* Mo adatom on free-standing graphene with a divacancy: r2SCAN+rVV10 (remark: this method missed its lab check) binding energy at the most stable site, relative to the free atom (positive = bound) 6.78 eV, transition-state energy for penetration relative to the free atom -5.03 eV, E$_f$ at the lowest-energy site (μ_Mo = bulk Mo) -0.79 eV, E$_f$ of the penetration transition state (μ_Mo = bulk Mo) 0.96 eV, lowest-energy-site energy with respect to an adatom on the pristine monolayer -6.48 eV, energy of the penetration transition state referenced to the adatom on the pristine sheet -4.73 eV
* HfO2 in Pca21, interstitial H next to interstitial O, in its lowest form at each charge: r²SCAN (remark: not checked against measurements) transition level ε(-1/-3) measured from the VBM 3.45 eV, pressure coefficient of ε(-1/-3) − E$_V$ 6 meV/GPa, pressure derivative of the (-1/-3) level depth below the conduction-band minimum 5 meV/GPa
* gas-phase dissociation SiMe3(vinyl) → SiMe2(vinyl) + CH3: r2SCAN-D4//ωB97X-D3(BJ) (remark: not checked against measurements) bond dissociation energy at 0 K 3.50 eV
* gas-phase reaction SiPh(OMe)3 → SiPh(OMe)2 + OMe: a collision-limit estimate on ωB97M-V//PBE0-D3(BJ) (remark: not checked against measurements) log10 of the upper limit to the high-pressure-limit rate constant (s⁻¹) at 200 °C -37.5, log10 of the upper limit to the high-pressure-limit rate constant (s⁻¹) at 300 °C -27.6, log10 of the upper limit to the high-pressure-limit rate constant (s⁻¹) at 400 °C -20.6
* gaseous MoCpMe(CO)⁺, doublet, cation of: carbonyl(cyclopentadienyl)(methyl)molybdenum: r2SCAN-D4//ωB97X-D3(BJ) ΔE$_{el}$(doublet → quartet) 0.51 eV
* low-cristobalite SiO$_2$(101) (single-silanol coverage: 4.9 nm⁻²), band of the Si-O stretch of OH bonded to Si (mixed with the motion of the slab's own bonds; 2 modes per cell) at the reacting site after the step O-MoCl4* + H2O → O-MoCl3(OH)* + HCl (earlier: MoCl5 binds at O-H and loses Cl as HCl), simulation cell of 1.6 nm²: rev-vdW-DF2 (remark: such values missed their lab check in r2SCAN+rVV10; the product may have lower forms) harmonic freq. (intensity-weighted avg.) 887 cm-1
* low-density amorphous InGaZnO$_4$ (5.53 g/cm³), O atom (bonded to 3 In; 2.91 Å from the defect) at an O vacancy holding one H (charge +1; as H on metal; the missing O was bonded to 3 In and 1 Ga; nearest metals Ga at 1.9 Å, In at 2.2 Å, In at 2.4 Å, In at 2.6 Å and Zn at 3.3 Å): r²SCAN (remark: such values missed their lab check; a learned potential made the glass; includes a lasting rearrangement of the glass) C_Q (e²qQ/h) of ¹⁷O 5.14 MHz, asymmetry parameter of the nuclear quadrupole interaction 0.73
* α-AlF$_3$(01$\bar{1}$2) (CN = 5 site), reaction AlH2* + F* + SiH4(g) → AlH3* + SiH3F(g) at a top Al atom (originally bonded to 5 F), cell area 1.92 nm²: HSE06-D3(BJ)//r2SCAN+rVV10 (remark: not checked against measurements) ΔE of ligand uptake 1.10 eV
* gaseous Re(O)Me⁺, quartet, cation of: methyloxorhenium: PBE0-D3(BJ)//ωB97X-D3(BJ) (remark: the doublet is spin-contaminated, so the true gap may differ much; a ground state's spin is unsure) electronic energy of the doublet relative to the quartet 0.27 eV
* amorphous multicomponent oxide with In, Ga and Zn cations in a mole ratio of 2:1:2, Zn atom (bonded to 4 O; 3.71 Å from the defect) at interstitial H (charge -1; as a hydroxyl; nearest metals Ga at 2.4 Å, Zn at 2.4 Å, Zn at 2.6 Å, Zn at 2.7 Å and Zn at 2.9 Å): r²SCAN (remark: not checked against measurements; a learned potential made the glass; metals trap two of the electrons, and in HSE06 such forms are almost never as stable as charge +1; includes a lasting rearrangement of the glass; without the cell's charged background, about 0.2 eV higher per unit of positive charge; with the core hole its sign may differ) initial-state Zn 1s core-level binding energy shift relative to the Zn average in the defect-free film -0.10 eV, Zn 1s binding energy shift in the initial-state approximation, relative to the same atom without the defect -0.02 eV
* amorphous SiO$_2$ with an orthorhombic Hf$_{0.5}$Zr$_{0.5}$O$_2$(100) overlayer, O vacancy (charge 0; 5.7 Å into the orthorhombic Hf0.5Zr0.5O2 from the interface; nearest its centre are Hf at 2.0 Å, Zr at 2.1 Å and Hf at 2.1 Å) in a stack: PBEsol on HSE06 geometries (remark: atoms' shifts narrowly missed their lab check; one small model of the interface; the alloy is an ordered stand-in) initial-state Hf 4f binding energy shift due to the defect, for a single atom 2.0 Å from the defect centre 0.17 eV, initial-state Zr 3d binding energy shift due to the defect, for a single atom 2.1 Å from the defect centre -0.25 eV, initial-state Hf 4f binding energy shift due to the defect, for a single atom 2.1 Å from the defect centre -0.16 eV, initial-state O 1s binding energy shift due to the defect, for a single atom 2.5 Å from the defect centre 0.14 eV, initial-state O 1s BE shift due to the defect for the atom with the lower of 2 distinct values 2.7 Å from its center 0.06 eV, change in O 1s binding energy on introducing the defect (initial-state model, single atom, higher in value of 2 kinds of site 2.7 Å from the defect centre) 0.14 eV
* amorphous multicomponent oxide with In, Ga and Zn cations in a mole ratio of 2:2:1, In atom (bonded to 6 O at 2.07 to 2.44 Å), pristine, quenched model 4: r²SCAN (remark: such values missed their lab check, which had only other elements; a learned potential made the glass) ¹¹⁵In quadrupolar coupling constant C_Q 376 MHz, asymmetry parameter of the nuclear quadrupole interaction 0.18
* single Ir adatom at an A-type step on Ir(111) with Ag in every other edge site: r2SCAN+rVV10 (remark: this method missed its lab check on metal adatoms; the added element's arrangement is assumed; one such structure, met by chance) adsorption energy vs. the gas-phase atom in the incorporated or restructured geometry -8.017 eV
* an isolated pair of neutral Cd and Xe atoms, lowest electronic state found, relative to the separate atoms: scalar-relativistic r2SCAN (remark: not checked against measurements) energy relative to the separated atoms at R = 1.4 Å 57.77 eV, energy relative to the separated atoms at R = 1.5 Å 40.07 eV, energy relative to the separated atoms at R = 1.6 Å 28.16 eV, energy relative to the separated atoms at R = 1.8 Å 14.33 eV, energy relative to the separated atoms at R = 2 Å 7.542 eV, energy relative to the separated atoms at R = 2.2 Å 4.100 eV
* Pca2₁ Hf$_{0.25}$Zr$_{0.75}$O$_2$ with an uncompensated oxygen-vacancy concentration of 1.56% of the O sublattice, stress-free, one Zr$_{24}$Hf$_8$O$_{63}$ SQS, most favourable unconstrained ferroelectric reversal path identified in a cell of 32 f.u.: DFT-LDA (remark: not checked against measurements; a path that begins at a vacancy wasn't tried) ferroelectric switching barrier 44.1 meV per formula unit
* Ge(110), with one H on each top Ge atom, etch step (*Ge)(*GeH)2GeH + HCl(g) → (*Ge)(*GeH)GeHCl + *GeH2 (HCl breaking the Ge-Ge chain bond), 1.36 nm² cell: r2SCAN+rVV10 change Δp in the outward component of the cell's electric dipole moment from the starting surface to the activated complex -0.69 e Å, TS Hirshfeld charge (reacting Cl atom) -0.34 e, TS Hirshfeld charge (reacting H atom) -0.04 e, outward dipole moment of the cell with the products adsorbed, relative to the unreacted surface -0.19 e Å